DFT results

According to HSE06 at r2SCAN's lattice, the (V(Si) + F(i)) complex in diamond cubic Si in #227 (charge +1, Cs symmetry) (remark: the structure may be metastable in r2SCAN) has a d(F–Si) at the defect (64-atom host supercell, 1 k-point) of 1.653 Å.
At the r2SCAN+rVV10 level, an F atom (bonded to Si) of intact adsorbed SiF4 on amorphous HfO2 with 6.7 OH per nm² (coverage 0.84 per nm²) (remark: one small patch, and a learned potential made the glass) shows a F–Si bond length of 1.63 Å and a vertical distance above the highest heavy atom of the adsorbate-free surface of 1.3 Å.
According to RPBE at r2SCAN's lattice, the (F(C) + Ga(Si)) complex in 4H-SiC (4H polytype, charge 0, Cs symmetry) has a fluorine–silicon bond distance in the defect center of 1.672 Å.
According to r2SCAN+rVV10, an F atom (bonded to Si of the surface) of reacted F2 (split into F (on Si) and CH3F (with CH3 from the slab, with no bond to the surface)) on α-cristobalite SiO2(101) surface with 2.4 OSi(CH3)3 and 2.4 OH groups per nm² (coverage 0.61 per nm²) (remark: one of several forms of this termination; other products may be lower) has an adsorbate–surface F–Si bond length of 1.60 Å and a vertical distance above the highest heavy atom of the adsorbate-free surface of -0.2 Å.